Q: What does MACE-MPA-0 (machine-learned potential) give for Sr substituting for La (6-fold site) in La3Ag4Sn4 (C2/m) (1 in 9)?
A: The energy of substitution is 0.52 eV.

Task: estimate the HSE06 hybrid DFT result for the (010) surface plane of beta-PtI2 (d_slab = 12.8 Å).
Answer: conduction band minimum below the vacuum level 4.97 eV

Q: What does r2SCAN meta-GGA give for the (001) surface plane of LaNbO4 (I4_1/a) (d_slab = 11.7 Å) (remark: doubtful: it includes the strain energy of another functional's geometry)?
A: The γ_surf is 0.81 J m-2.

Q: What does DFT (PBE) give for Cs2K2Ag2SbBi (Pm)?
A: The electron band mass is 0.21 m₀.

Task: estimate the HSE06 hybrid DFT result for Sc4O3SeS2 (C2) (remark: doubtful: it includes the strain energy of another functional's geometry).
Answer: ΔH_mix relative to Sc4O3S3 (R32) and Sc4O3Se3 (R32) 2.266 meV per atom

Q: What does DFT (PBE) give for a (110)-oriented film of TiAl (≈8-Å-thick layer, film plane {100} in the underlying cubic frame, outermost Al exchanged for Pt)?
A: The work function is 3.92 eV.

Q: What does DFT (PBEsol) give for a neutral Ge antisite on the Si site (next to 3 Ge and 1 Sn) in ordered Sn0.25Ge0.375Si0.375 (P1) (simulation box of 32 atoms)?
A: The mean radial displacement of the defect's first coordination shell (positive outward) is 0.043 Å and the greatest distance moved by any host atom is 0.046 Å.

Q: What does MACE-MPA-0 (machine-learned potential) give for Cu3Au-type Ag3Au?
A: The bulk modulus is 92 GPa.

Task: estimate the DFT (PBEsol) result for the (11-20) surface plane of CdInAlO4 (R3m) (d_slab = 8.3 Å).
Answer: calculated smallest valence-to-conduction band gap at the same k-point 1.246 eV

Task: estimate the rVV10 result for MgSn2Ge3O6 (Pmm2).
Answer: harmonic mean of the directional hole effective masses 0.883 m₀ and highest Γ-point phonon frequency of the simulation cell 627.2 cm⁻¹

Q: What does DFT (PBEsol) give for the (110) surface of AgSe (F-43m) (8.3 Å film)?
A: The work function is 5.68 eV.

Q: What does DFT (PBEsol) give for the (11-20) surface plane of Ru2PtNi (P3m1) (d_slab = 8.1 Å)?
A: The avg. NN distance rNN is 2.491 Å, the film thickness t from the outermost nuclear positions is 6.745 Å and the shortest interatomic distance is 2.386 Å.

Q: What does SCAN give for the (111) surface plane of cubic Mg2Ge (d_slab = 14.7 Å)?
A: The conduction band minimum below the vacuum level is 2.66 eV.

Task: estimate the DFT (PBEsol) result for Ga4Al2Sb2PN3 (Pm).
Answer: mean P–neighbor distance (4 nearest neighbors) 2.329 Å and mean Sb–neighbor distance (4 nearest neighbors) 2.713 Å

Q: What does SevenNet-l3i5 (machine-learned potential) give for the (001) surface of rutile MoO2 (P42/mnm) (8.0 Å film)?
A: The γ_surf is 1.88 J m-2.

Task: estimate the SevenNet-0 (machine-learned potential) result for the (010) surface plane of Ga5AlAs6 (Cm) (d_slab = 6.1 Å).
Answer: γ_surf 0.54 J m-2